Simulation summary

* Zr5MnZn4 in P4/mmm, (001)-oriented surface, outermost layer Zn, subsurface Zr, Zn, Zr, Zn, Zr and Zn and, on the other side, outermost layer Zr, subsurface Mn: DFT (r2SCAN) average surface formation energy 1.67 J m-2, isotropic part of the mean tensile surface stress 2.2 N/m
* Y5Ge3 in P63/mcm, (10-11) surface, ending in 2 Y over Ge and, on the other side, ending in Ge over Y: DFT (r2SCAN) average surface formation energy 1.36 J m-2, isotropic part of the mean tensile surface stress 0.9 N/m
* SrZnBi2 in I4/mmm, (001)-oriented surface, outermost layer Sr, subsurface Bi and, on the other side, outermost layer 2 Bi, subsurface Sr: r2SCAN+rVV10 average surface formation energy 0.91 J m-2, isotropic part of the mean tensile surface stress -1.2 N/m
* inverse Heusler Fe2NiSi, (111)-oriented surface, outermost layer Fe, subsurface Si and, on the other side, outermost layer Fe, subsurface Ni: DFT (r2SCAN) average surface formation energy 2.37 J m-2, isotropic part of the mean tensile surface stress 2.7 N/m
* YNiSn in P-62m, (10-10) surface, ending in YNiSn over Sn and, on the other side, ending in Sn over Ni: DFT (r2SCAN) average surface formation energy 1.37 J m-2, isotropic part of the mean tensile surface stress 1.3 N/m
* Cu2InAlSe3S in P1, (100) surface, ending in Cu over Se and, on the other side, ending in Se over In, Se and Al: DFT (r2SCAN) average surface formation energy 0.44 J m-2, isotropic part of the mean tensile surface stress 0.2 N/m
* Fe3N in C222_1, (001)-oriented surface, outermost layer 3 Fe, subsurface N and, on the other side, outermost layer N, subsurface 3 Fe: DFT (r2SCAN) average surface formation energy 1.93 J m-2, isotropic part of the mean tensile surface stress 1.1 N/m
* Sr2CaPd4Sb3 in P-4m2, (100)-oriented surface, outermost layer SrCaPd2Sb, subsurface SrPd2Sb2 and, on the other side, outermost layer SrPd2Sb2, subsurface SrCaPd2Sb: DFT (r2SCAN) average surface formation energy 0.84 J m-2, isotropic part of the mean tensile surface stress 0.9 N/m
* Ti3Pt4Bi2Sb2 in I-42m, (110)-oriented surface, outermost layer TiPt2Sb2, subsurface Pt and, on the other side, outermost layer Pt, subsurface Ti2Bi2: DFT (r2SCAN) average surface formation energy 1.36 J m-2, isotropic part of the mean tensile surface stress 1.7 N/m
* La4Pd3Si in Pmm2, (001)-oriented surface, outermost layer La, subsurface Si and, on the other side, outermost layer La, subsurface Pd, Pd, La and La: DFT (r2SCAN) average surface formation energy 0.69 J m-2, isotropic part of the mean tensile surface stress 1.3 N/m
* Hf3TiSi4 in Pm, (001)-oriented surface, outermost layer Ti, subsurface Si and, on the other side, outermost layer Hf, subsurface Si: DFT (r2SCAN) average surface formation energy 2.44 J m-2, isotropic part of the mean tensile surface stress -0.4 N/m
* Ag3Sb in Pmmn, (010)-oriented surface, outermost layer AgSb, subsurface 2 Ag and, on the other side, outermost layer 2 Ag, subsurface AgSb: DFT (r2SCAN) average surface formation energy 0.62 J m-2, isotropic part of the mean tensile surface stress 1.0 N/m
* BaPt3Au2 in P6/mmm, (0001)-oriented surface, outermost layer 3 Pt, subsurface BaAu2 and, on the other side, outermost layer BaAu2, subsurface 3 Pt: DFT (r2SCAN) average surface formation energy 1.53 J m-2, isotropic part of the mean tensile surface stress 1.5 N/m
* Y4C7 in P2_1/c, (010)-oriented surface, outermost layer a half-occupied layer of Y, subsurface C: DFT (r2SCAN) average surface formation energy 2.03 J m-2, isotropic part of the mean tensile surface stress -0.4 N/m
* Sc3SbO7 in C222_1, (110)-oriented surface, outermost layer a half-occupied layer of O, subsurface O, O, 2 Sc, 2 Sc, O, O, 2 O and 2 O and, on the other side, outermost layer a half-occupied layer of O, subsurface 2 O, O, Sc2Sb2, O, 2 O, 2 O and O: DFT (r2SCAN) average surface formation energy 1.16 J m-2, depth of empty surface states below the conduction band minimum 1.37 eV, isotropic part of the mean tensile surface stress 2.5 N/m
* Sc6Ga2CO in P4/mmm, (100)-oriented surface, outermost layer Sc4CO, subsurface Sc2Ga2 and, on the other side, outermost layer Sc2Ga2, subsurface Sc4CO: DFT (r2SCAN) average surface formation energy 1.39 J m-2, isotropic part of the mean tensile surface stress 1.7 N/m